## short-circuited Pt/o-Hf0.5Zr0.5O2/Pt heterostructure (polar Pca2_1 phase, all layers (111)-oriented), 6 cation planes thick, ordered alloy, fcc Pt strained to fit the film, abrupt single-domain model, polarization counted from cubic fluorite, with 1/2 H added for each outermost cation at its top interface, polarized toward the top interface
r2SCAN+rVV10 results
remark: not checked against measurements; an electrode reconstructed; an electrode reconstructed in the reference capacitor
change in electron barrier height at the top interface relative to the stoichiometric interface: -0.25 eV

## short-circuited TiN(111)/AlN(0001)/TiN(111) capacitor with a wurtzite film and Ti-terminated electrodes, 8 cation planes thick, rock-salt TiN strained to fit the film, abrupt single-domain model, with 2/3 N added for each outermost cation at its top interface, polarized away from the top interface
TASK on r2SCAN+rVV10 geometries results
remark: not checked against measurements; an electrode reconstructed; sensitive to spin in the reference capacitor
change in electron barrier height at the top interface relative to the stoichiometric interface: 1.19 eV